{"formula": "HOF", "sg": "P212121", "case": "element: O", "xc": "BSE on r2SCAN", "depth of the O K edge's first peak under the conduction band by the Bethe-Salpeter equation [eV]": 8.7, "linear dichroism of the O K edge [Mb]": 19.513}